crystal & space group & measured & method & remark & calculated band gap [eV] \\
\hline
In$_4$AuPtY$_2$ & Amm2 & - & DFT-r2SCAN & - & 0.00 \\
Ni$_8$La$_{16}$O$_{33}$ & I$\bar{4}$ & - & DFT-HSE06 & - & 0.00 \\
Tl2CdZnF6 & P4/mmm & - & DFT-HSE06 & - & 5.09 \\
AlSc$_2$K$_3$Se$_6$ & C2/m & - & DFT-HSE06 & - & 2.23 \\
AuSc & P2$_1$/m & AuSc (CsCl type, Pm-3m): band gap 0 eV (a metal, no gap) & DFT-r2SCAN & - & 0.00 \\
Al$_5$Ge & Cmmm & - & DFT-r2SCAN & - & 0.00 \\
C$_{10}$H$_{18}$O$_{10}$Sr & P$\bar{1}$ & - & DFT-HSE06 & - & 6.45 \\
Ce5YP6 & C2/m & - & DFT-HSE06 & - & 0.00 \\
MnBiSe$_2$I & C2/m & - & DFT-HSE06 & - & 2.09 \\
Sr7Os4O19 & C2/m & - & DFT-HSE06 & - & 0.42 \\
Na2Ni2CoO6 & C2/m & - & r2SCAN+U & - & 0.81 \\
BiZn$_2$K$_2$Sb & P$\bar{6}$m2 & - & DFT-HSE06 & - & 0.40 \\
Al$_4$CuCa$_3$ & Pmmn & - & DFT-r2SCAN & - & 0.00 \\
Prussian blue analogue CsMnCrC$_6$N$_6$ & - & - & DFT-HSE06 & - & 3.14 \\
CrCoSe$_4$ & C2/m & - & r2SCAN+rVV10 & - & 0.00 \\
Ba$_6$S$_5$F & C2/m & - & r2SCAN+rVV10 & - & 0.00 \\
MnCs$_4$Ge$_3$Br$_{12}$ & Im$\bar{3}$m & - & DFT-HSE06 & - & 2.10 \\
In$_2$Au$_8$Sb & P$\bar{1}$ & - & DFT-r2SCAN & - & 0.00 \\
Nd$_2$Te$_5$ & Cmcm & - & DFT-HSE06 & 4f levels left out & 0.00 \\
SnCe$_2$K$_2$Se$_6$ & C2/m & - & DFT-HSE06 & - & 1.13 \\
Ag2MgSiTe4 & I-42m & - & GW (G0W0 from r2SCAN) & - & 1.64 \\
Ba$_2$TeBr$_2$F & Ibam & - & DFT-HSE06 & - & 0.00 \\
YbPdSn & Pnma & - & DFT-HSE06 & - & 0.00 \\
MoFeMg$_2$O$_6$ & P1 & - & r2SCAN+U & - & 0.97 \\